Calculated properties

DFT-HSE06 gives In5Al2AsSb6 (R3m) a mean atomic volume of 32 Å³ per atom.